First-principles data

OH-terminated α-cristobalite SiO2(101) with 4.9 single Si-OH groups per nm², band of the antisymmetric deformation of CH3 bonded to Al (4 modes per cell) at the reacting site after the step Hf-O-H* + AlMe3 → Hf-O-AlMe2* + CH4 (earlier: HfCl4 binds at O-H and loses Cl as HCl, then H2O replaces the grafted group's Cl with OH, releasing HCl (three times)), 1.6 nm² cell by DFT-PBEsol (remark: such values missed their lab check in r2SCAN+rVV10; the product may have lower forms) => ω_harm (intensity-weighted mean) 1380 1/cm